Computed values

monoclinic NbW2MoS5Te3 (space group Pm) was studied in r2SCAN+D3(BJ), where its volume equals 21 Å³/atom. A sheet of InGaS2 (+1% uniaxial strain along a shortest lattice vector, other dimensions held) was studied in GLLB-SC, where its calculated E_gap equals 3.1 eV. monoclinic In2Au2O3S3 (space group C2) (-2% (100) biaxial strain) was studied in SevenNet-0 (machine-learned potential), where its E(ε) − E(0) equals 1.694 meV per atom and its average of the two in-plane principal stresses (tension taken as positive) equals -0.724 GPa. Within PBE, MgRuSn4 (space group I4/mcm) (remark: doubtful) is found to have a density of states within about 0.4 eV of the Fermi energy of 0.262 states/eV per atom. Cs2TaNbO6 (space group P4/mmm) was studied in MACE-MPA-0 (machine-learned potential) (remark: without LO-TO splitting), where its highest phonon wavenumber at q = 0 (without LO–TO splitting) equals 664 cm-1. luzonite Ga3AlAs4 (space group P-43m) (+1.2% (001) biaxial strain) was studied in PET-OMAD-S (machine-learned potential), where its E(ε) − E(0) equals 1.990 meV per atom and its average of the two in-plane principal stresses (tension taken as positive) equals 1.148 GPa. A sheet of Bi2Sb2Te3Se3 (-1.6% biaxial strain in its plane) was studied in LDA, where its calculated minimum direct band gap equals 0.769 eV. monoclinic Ni3Zn3Ge2 (space group Pm) (+1.5% (001) biaxial strain) was studied in PBEsol, where its d_max from Ni to its first coordination shell equals 2.752 Å and its strain perpendicular to the (001) plane equals -1.722 %. cubic Na3Bi was studied in PW91 (remark: without LO-TO splitting), where its highest phonon wavenumber at q = 0 (without LO–TO splitting) equals 168 cm-1. hexagonal WMoSe2Te2 (space group P-6m2) (uniaxial strain ∥ [1-100]: +2.25%) was studied in LAK, where its electron band mass equals 0.47 m_0. Co6HfZr2Si6 (space group C2/m) (+0.75% uniaxial strain along [100]) was studied in PBE, where its density of states within about 0.4 eV of the Fermi energy equals 0.585 states/eV per atom, its E(ε) − E(0) equals 0.597 meV per atom and its uniaxial stress σ (positive in tension) equals 1.970 GPa. Within PBEsol, rock-salt PbTe (+1% (001) biaxial strain, out-of-plane dimension fixed) is found to have a lowest zone-center optical phonon frequency (negative if imaginary) of 30.44 cm-1. orthorhombic KScZr2O6 (space group Pmm2) (under an applied pressure of 3 GPa) was studied in PBEsol, where its electron band mass equals 0.71 m_0. tetragonal LaIrP (space group I4_1md) (-1.5% (110) biaxial strain) was studied in PBEsol, where its density of states within about 0.2 eV of the Fermi energy equals 0.649 states/eV per atom, its E(ε) − E(0) equals 6.678 meV per atom and its average of the two in-plane principal stresses (tension taken as positive) equals -3.504 GPa. Within PBEsol, trigonal ScAl5N6 (space group P3m1) (with the lattice vectors of GaAl5N6) is found to have a calculated E_gap of 3.0 eV. Within rev-vdW-DF2, PbSnS2 (space group P4mm) is found to have a mass density of 6.368 g/cm3, an average nearest-neighbour interatomic distance of 2.776 Å, a unit-cell edge length a of 5.003 Å, a c lattice constant of 4.064 Å and a ⟨dNN⟩ (S site, 4-fold coordination) of 2.803 Å. In the lab, PbSnS2 (teallite, Pnma) shows a density of 6.57 g/cm³ (calculated from X-ray cell).